Simulation summary

## HfMn₂P₂ (I4/mmm), (100) slab, 3.8 Å thick layer
DFT-LDA results
magnetic moment: 0.80 μB per atom

## Fe7Ga3 (C2/m), (100) surface, 12.7 Å film
HSE06 hybrid DFT results
magnetic moment: 1.96 μB per atom

## TaCo₄Al₃ (I4/mmm)
HSE06 hybrid DFT results
magnetic moment: 0.31 μB per atom

## Mg2Ru2Sn, (100) film, about 10 Å thick (on the ordered crystal's own axes), with Cd for the outermost Mg
r2SCAN meta-GGA results
remark: doubtful: the cells may be in different spin or electronic states, so their differences needn't come from the stated change
magnetic moment: 0.14 μB per atom